rhombohedral SrBaSSe [R3m] by LC-ωPBE -> computed electronic band gap 7.73 eV
tetragonal Al₂CO [I4̄2d] by WC -> mean atomic volume 11.3 Å^3/atom
rhombohedral Y₂SiBr₂ [R3̄m] by r2SCAN+D3(BJ) (remark: without LO-TO splitting) -> maximum zone-center phonon frequency (no LO-TO splitting) 338 1/cm
rhombohedral In₂Al₅P₃Bi₄ [R3m] by SevenNet-0 (machine-learned potential) (remark: without LO-TO splitting) -> maximum zone-center phonon frequency (no LO-TO splitting) 437 1/cm
trigonal InPCl₆ [P312] by BEEF-vdW -> m_e* 0.90 m_0
cubic MgRh₂Si [Fm3̄m] by PET-OMAD-S (machine-learned potential) -> bulk modulus 191 GPa
tetragonal ScGaAlN₃ [I4mm], biaxially strained by +1.5% in the (110) plane by DFT-PBEsol -> computed minimum direct energy gap 0.726 eV
trigonal TiSb₂O₆F₂ [P3̄] by rVV10 -> polycrystalline shear modulus in the Voigt-Reuss-Hill approximation 13.34 GPa, Young's modulus (Voigt–Reuss–Hill average) 34.55 GPa, elastic constant C11 60.38 GPa, elastic constant C12 15.19 GPa, elastic constant C13 17.68 GPa